DFT results

formula; symmetry; method; enthalpy of formation [eV per atom]
tetragonal calcium nickel nitride; No. 131; PBEsol; -0.7